Computed values

Compound; Space group; Method; Calculated electronic band gap [eV]
Ba2CdAs2; Cmc21; HSE; 1.10
La₂Pd₂O₅; P4₂/m, tetragonal; GW (G0W0@r²SCAN); 2.67